Crystal  System  Method  Remark  Relative stacking energy (reference: AbA Ba) [meV per unit cell]  Perpendicular distance between facing atomic planes of neighbouring layers [Å]  Electrostatic potential jump from the vacuum below to the vacuum above [mV]
bilayer of boron phosphide on MoSSe (Se-Mo-S from the bottom) midway between AbA Ba and AbA Cb stacking  bottom-up stacking notation, uppercase anions, strained into a commensurate 1×1 cell  LDA  not checked against measurements  -4.86  3.311  -495.5